DFT results

Crystal  Symmetry  Case  Functional  Remark  Substitution energy E_sub [eV]
In2Ga4P3As3  P3m1  tin atom occupying an indium lattice site (Sn_{In}) (next to 4 As), 1 out of 6  PBE+D3(BJ)  doubtful: it includes the strain energy of another functional's geometry  0.69
Sb2AsPO10  C2  molybdenum atom occupying an antimony lattice site (Mo_{Sb}), 1 out of 4  LDA  doubtful: it includes the strain energy of another functional's geometry  -2.38
Ag6InSn  P4/mmm  mercury atom occupying an indium lattice site (Hg_{In}), 1 out of 4  GGA-PBE  doubtful: it includes the strain energy of another functional's geometry  0.27
MoSiC2  P3m1  P substituting for C (next to 4 Mo), 1 in 16  revPBE  doubtful: it includes the strain energy of another functional's geometry  -0.10
NbMoCN  P3m1  P substituting for C, 1 in 9  optB88-vdW  doubtful: it includes the strain energy of another functional's geometry  0.58
Hg2Zn3S5  Cm  arsenic atom occupying a sulfur lattice site (As_{S}) (site 2 of 5), 1 out of 15  GGA-PBEsol  doubtful: it relaxed to a cell whose proportions differ from the given one's by over 8%  2.34
SiGe  I-4m2  indium atom occupying a silicon lattice site (In_{Si}) (next to 2 Ge and 2 Si), 1 out of 15  r²SCAN  -  0.97
BaPbTi2O6  I4mm  fluorine atom occupying an oxygen lattice site (F_{O}) (next to 1 Ti), 1 out of 18  GGA-PBE  -  -0.19
Sn4As3P  Pm-3m  Al substituting for Sn (next to 6 As), 1 in 16  revPBE  doubtful: it includes the strain energy of another functional's geometry  -0.25
NaAuF4  I4/mcm  tin atom occupying a gold lattice site (Sn_{Au}), 1 out of 4  LDA  doubtful: it includes the strain energy of another functional's geometry  -5.95
MgZn5S3Se3  P3m1  indium atom occupying a zinc lattice site (In_{Zn}) (site 1 of 5), 1 out of 15  GGA-PBEsol  -  1.69
InGaZnO4  R3m  magnesium atom occupying a zinc lattice site (Mg_{Zn}), 1 out of 7  GGA-PBE  -  -2.57